Computed values

Q: What does LDA on r²SCAN+rVV10 geometries give for Al_Hf–V_O complex at the 180° (010) domain wall in orthorhombic Pca2_1 Hf₀.₅Zr₀.₅O₂ (with the tetragonal pattern reversed and the polar layers in register, which is locally Pbca, cations ordered in planes that alternate along c, charge +1, defect at (0, 0, 0) and (0.25, -0.25, -0.25) of the non-polar parent's cell, 3-fold O site, one defect per 53 Å² of wall) (remark: not checked against measurements; uncorrected for its images' field, which can attract the wall)?
A: The Eb to the domain wall (positive if attractive) is -0.005 eV and the unsigned energy difference of the defect between the two domains is 0.762 eV.

Task: estimate the PBEsol on r²SCAN+rVV10 geometries result for a vacancy on the O sublattice at the 180° ferroelectric domain wall on (010) in polar orthorhombic (Pca2₁) HfO₂ (q = 0, O site (CN 3), defect at frac. coords. (0.25, 0.75, 0.25) of the nonpolar parent, Pbca-type DW with tetragonal mode flipped and polar layers in register, DW area 106 Å²/defect) (remark: not checked against measurements).
Answer: Eb to the domain wall (positive if attractive) 0.013 eV and unsigned energy difference of the defect between the two domains 0.001 eV

Q: What does r²SCAN+rVV10 give for paired Sc_Al substituents at the 180° DW on (10-10) in wz-AlN (IDB* (zigzag) domain wall, defect charge 0, positions (0.333, 0.667, 0) and (-0.333, 0.333, -0.5) in units of the non-polar parent lattice vectors, 93 Å² of wall per defect) (remark: not checked against measurements)?
A: The Eb to the domain wall (positive if attractive) is 0.154 eV and the unsigned energy difference of the defect between the two domains is 0.000 eV.

Task: estimate the r²SCAN+rVV10 result for a vacancy on the O sublattice at the 180° ferroelectric domain wall on (010) in polar orthorhombic (Pca2₁) Hf₀.₅Zr₀.₅O₂ (with the tetragonal pattern reversed and the polar layers in register, which is locally Pbca, cations ordered in planes that alternate along c, charge +2, defect at (0.25, 0.25, 0.25) of the non-polar parent's cell, 4-fold O site, one defect per 53 Å² of wall) (remark: not checked against measurements; uncorrected for its images' field, which can attract the wall).
Answer: Eb to the domain wall (positive if attractive) -0.002 eV and unsigned energy difference of the defect between the two domains 0.070 eV